First-principles data

With LDA, we obtain for NbW7 in P4/mmm a DOS near EF (about ±0.2 eV) of 0.384 states/eV per atom.
With PBEsol, we obtain for MgLa2TaO6 in R-3 ((11-20) plane strained biaxially by -1%) a DOS near EF (about ±0.2 eV) of 0.404 states/eV per atom, a strain energy per atom of 2.200 meV atom⁻¹ and a mean in-plane normal stress in the tension-positive convention of -2.829 GPa.